When a substitutional platinum impurity at the zirconium site (PtZr) in monoclinic zirconium oxide in P2_1/c, #14 (charge -1, spin 1/2, about C1 symmetry, nucleus: Pt with 6 O at 1.98 to 2.29 Å, part of the defect and with the most spin) is calculated with HSE06 (remark: transition-metal guests' couplings missed their lab check; this charge is never the stable one; much of the isotropic part may be the PAW potential's error; the orbital term is left out, and may be large), the ¹⁹⁵Pt hyperfine A-tensor eigenvalue closest to zero is 43.9 MHz, the middle-magnitude principal ¹⁹⁵Pt HFCC is 126 MHz, the ¹⁹⁵Pt principal hyperfine coupling constant (largest in magnitude) is 825 MHz and the core-polarisation contribution to the ¹⁹⁵Pt Fermi-contact hyperfine constant is -1341 MHz.